formula & symmetry & theory & result \\
\hline
AuGaSe$_{2}$ & Cc & r²SCAN+rVV10 & stiffness coefficient c$_{44}$ 21.2 GPa; stiffness coefficient c$_{55}$ 32.3 GPa; stiffness coefficient c$_{66}$ 24.9 GPa; stiffness coefficient c$_{15}$ 6.8 GPa; stiffness coefficient c$_{25}$ 6.1 GPa; stiffness coefficient c$_{35}$ 4.2 GPa \\
AlB$_{2}$FeMn & Amm2 & DFT-r2SCAN & stiffness coefficient c$_{44}$ 152 GPa; stiffness coefficient c$_{55}$ 145 GPa; stiffness coefficient c$_{66}$ 184 GPa \\
Pd6Ge2As & P-62m & DFT-r2SCAN & stiffness coefficient c$_{11}$ 217 GPa; stiffness coefficient c$_{12}$ 145 GPa; stiffness coefficient c$_{13}$ 151 GPa; stiffness coefficient c$_{33}$ 161 GPa; stiffness coefficient c$_{44}$ 73.5 GPa \\
F$_{16}$Sn$_{6}$Ti & C2/c & r²SCAN+rVV10 & stiffness coefficient c$_{44}$ 17.4 GPa; stiffness coefficient c$_{55}$ 23.0 GPa; stiffness coefficient c$_{66}$ 6.6 GPa; stiffness coefficient c$_{15}$ -3.0 GPa; stiffness coefficient c$_{25}$ 2.8 GPa; stiffness coefficient c$_{35}$ 2.8 GPa \\
HfO$_{7}$Si$_{2}$Sr & C2 & DFT-r2SCAN & stiffness coefficient c$_{44}$ 92.2 GPa; stiffness coefficient c$_{55}$ 98.1 GPa; stiffness coefficient c$_{66}$ 55.0 GPa; stiffness coefficient c$_{15}$ -13.5 GPa; stiffness coefficient c$_{25}$ 47.1 GPa; stiffness coefficient c$_{35}$ 22.6 GPa \\
Al$_{5}$Pd$_{2}$ & C2/c & DFT-r2SCAN & stiffness coefficient c$_{46}$ 12.8 GPa \\
C12H16B2CaO6 & P-1 & r²SCAN+rVV10 & stiffness coefficient c$_{44}$ 3.3 GPa; stiffness coefficient c$_{55}$ 8.3 GPa; stiffness coefficient c$_{66}$ 14.8 GPa; stiffness coefficient c$_{14}$ 1.6 GPa; stiffness coefficient c$_{15}$ 0.6 GPa; stiffness coefficient c$_{16}$ 0.9 GPa \\
CrO$_{4}$W & Cmmm & r²SCAN+U & stiffness coefficient c$_{11}$ 554 GPa; stiffness coefficient c$_{12}$ 32.8 GPa; stiffness coefficient c$_{13}$ 150 GPa; stiffness coefficient c$_{22}$ 443 GPa; stiffness coefficient c$_{23}$ 188 GPa; stiffness coefficient c$_{33}$ 494 GPa \\
As$_{3}$BiSe$_{2}$Y$_{6}$ & C2/m & r²SCAN+rVV10 & stiffness coefficient c$_{44}$ 80.8 GPa; stiffness coefficient c$_{55}$ 44.4 GPa; stiffness coefficient c$_{66}$ 39.4 GPa; stiffness coefficient c$_{15}$ 20.1 GPa; stiffness coefficient c$_{25}$ -10.0 GPa; stiffness coefficient c$_{35}$ -7.8 GPa \\
CuLa$_{3}$Mg$_{3}$Pt$_{2}$ & P-62m & DFT-r2SCAN & stiffness coefficient c$_{11}$ 93.0 GPa; stiffness coefficient c$_{12}$ 44.7 GPa; stiffness coefficient c$_{13}$ 58.2 GPa; stiffness coefficient c$_{33}$ 105 GPa; stiffness coefficient c$_{44}$ 33.1 GPa \\
GeLa$_{6}$S$_{3}$Se$_{2}$ & C2/m & r²SCAN+rVV10 & stiffness coefficient c$_{46}$ -12.4 GPa \\
Ca$_{2}$InS$_{4}$ & P-1 & DFT-r2SCAN & stiffness coefficient c$_{44}$ 21.6 GPa; stiffness coefficient c$_{55}$ 26.0 GPa; stiffness coefficient c$_{66}$ 26.0 GPa; stiffness coefficient c$_{14}$ 0.5 GPa; stiffness coefficient c$_{15}$ -0.5 GPa; stiffness coefficient c$_{16}$ 0.4 GPa \\
AgMgO$_{4}$V & I-4 & DFT-r2SCAN & stiffness coefficient c$_{16}$ 0.9 GPa \\
kyawthuite (bismuth antimonate) & - & DFT-r2SCAN & stiffness coefficient c$_{46}$ -11.1 GPa \\
CdCl$_{2}$OPb & P2$_{1}$/c & DFT-r2SCAN & stiffness coefficient c$_{46}$ 0.3 GPa \\
SrMnO$_{4}$ (strontium manganate(VI)) & P2$_{1}$/c & r²SCAN+U & stiffness coefficient c$_{11}$ 133 GPa; stiffness coefficient c$_{12}$ 30.9 GPa; stiffness coefficient c$_{13}$ 33.0 GPa; stiffness coefficient c$_{22}$ 119 GPa; stiffness coefficient c$_{23}$ 36.0 GPa; stiffness coefficient c$_{33}$ 100 GPa \\
Nb$_{2}$RhTe$_{4}$ & C2/m & DFT-r2SCAN & stiffness coefficient c$_{46}$ 6.8 GPa \\
HfMn$_{2}$O$_{8}$Ta & Cmmm & r²SCAN+U & stiffness coefficient c$_{11}$ 498 GPa; stiffness coefficient c$_{12}$ 26.0 GPa; stiffness coefficient c$_{13}$ 113 GPa; stiffness coefficient c$_{22}$ 331 GPa; stiffness coefficient c$_{23}$ 150 GPa; stiffness coefficient c$_{33}$ 476 GPa \\
Al$_{3}$Sc$_{2}$V & R-3m & DFT-r2SCAN & stiffness coefficient c$_{11}$ 188 GPa; stiffness coefficient c$_{12}$ 52.6 GPa; stiffness coefficient c$_{13}$ 40.4 GPa; stiffness coefficient c$_{33}$ 211 GPa; stiffness coefficient c$_{44}$ 73.7 GPa; stiffness coefficient c$_{14}$ 9.9 GPa \\
C10H9ClO2 & P-1 & r²SCAN+rVV10 & stiffness coefficient c$_{44}$ 4.7 GPa; stiffness coefficient c$_{55}$ 5.9 GPa; stiffness coefficient c$_{66}$ 14.8 GPa; stiffness coefficient c$_{14}$ -6.1 GPa; stiffness coefficient c$_{15}$ 8.0 GPa; stiffness coefficient c$_{16}$ -17.0 GPa \\
double perovskite IrMgNd$_{2}$O$_{6}$ & - & DFT-r2SCAN & stiffness coefficient c$_{44}$ 90.2 GPa; stiffness coefficient c$_{55}$ 56.7 GPa; stiffness coefficient c$_{66}$ 90.2 GPa; stiffness coefficient c$_{15}$ -9.5 GPa; stiffness coefficient c$_{25}$ -6.7 GPa; stiffness coefficient c$_{35}$ 13.8 GPa \\
Cr$_{6}$RuSi & Pm-3 & DFT-r2SCAN & stiffness coefficient c$_{11}$ 300 GPa; stiffness coefficient c$_{12}$ 31.8 GPa; stiffness coefficient c$_{44}$ 112 GPa \\
MnPt$_{12}$Zn$_{3}$ & P4/mmm & DFT-r2SCAN & stiffness coefficient c$_{11}$ 308 GPa; stiffness coefficient c$_{12}$ 194 GPa; stiffness coefficient c$_{13}$ 197 GPa; stiffness coefficient c$_{33}$ 305 GPa; stiffness coefficient c$_{44}$ 103 GPa; stiffness coefficient c$_{66}$ 103 GPa \\
Au$_{6}$Ge$_{2}$Sb & C2/m & DFT-r2SCAN & stiffness coefficient c$_{46}$ 8.5 GPa \\
O$_{17}$Sc$_{4}$Si$_{5}$Sr & P2$_{1}$/m & DFT-r2SCAN & stiffness coefficient c$_{44}$ 59.0 GPa; stiffness coefficient c$_{55}$ 74.4 GPa; stiffness coefficient c$_{66}$ 72.3 GPa; stiffness coefficient c$_{15}$ 8.0 GPa; stiffness coefficient c$_{25}$ 22.1 GPa; stiffness coefficient c$_{35}$ -9.3 GPa \\
Cs$_{2}$H$_{4}$O$_{20}$P$_{6}$U$_{3}$ & C2/m & r²SCAN+U & stiffness coefficient c$_{44}$ 8.6 GPa; stiffness coefficient c$_{55}$ 27.7 GPa; stiffness coefficient c$_{66}$ 12.7 GPa; stiffness coefficient c$_{15}$ -18.7 GPa; stiffness coefficient c$_{25}$ -3.2 GPa; stiffness coefficient c$_{35}$ -6.8 GPa \\
NbSnZr$_{2}$ & P4/mmm & DFT-r2SCAN & stiffness coefficient c$_{11}$ 160 GPa; stiffness coefficient c$_{12}$ 113 GPa; stiffness coefficient c$_{13}$ 85.9 GPa; stiffness coefficient c$_{33}$ 185 GPa; stiffness coefficient c$_{44}$ 62.5 GPa; stiffness coefficient c$_{66}$ 58.1 GPa \\
La6Mg2CoNi & I4/m & DFT-r2SCAN & stiffness coefficient c$_{11}$ 51.0 GPa; stiffness coefficient c$_{12}$ 26.6 GPa; stiffness coefficient c$_{13}$ 28.7 GPa; stiffness coefficient c$_{33}$ 55.0 GPa; stiffness coefficient c$_{44}$ 7.3 GPa; stiffness coefficient c$_{66}$ 3.8 GPa \\
La2Al2Se & R-3m & r²SCAN+rVV10 & stiffness coefficient c$_{11}$ 142 GPa; stiffness coefficient c$_{12}$ 36.7 GPa; stiffness coefficient c$_{13}$ 41.9 GPa; stiffness coefficient c$_{33}$ 90.5 GPa; stiffness coefficient c$_{44}$ 53.9 GPa; stiffness coefficient c$_{14}$ -16.8 GPa \\
Au$_{2}$Pd$_{3}$V & Cmmm & DFT-r2SCAN & stiffness coefficient c$_{44}$ 70.9 GPa; stiffness coefficient c$_{55}$ 77.1 GPa; stiffness coefficient c$_{66}$ 68.7 GPa \\
Y$_{2}$Si$_{2}$O$_{7}$ (yttrium pyrosilicate) & P2$_{1}$/m & DFT-r2SCAN & stiffness coefficient c$_{46}$ -16.4 GPa \\
CrO$_{24}$P$_{6}$Sb$_{2}$Ti$_{3}$ & P1 & r²SCAN+U & stiffness coefficient c$_{24}$ 1.8 GPa; stiffness coefficient c$_{25}$ -0.6 GPa; stiffness coefficient c$_{26}$ -2.1 GPa; stiffness coefficient c$_{34}$ 2.1 GPa; stiffness coefficient c$_{35}$ 3.6 GPa; stiffness coefficient c$_{36}$ -1.7 GPa \\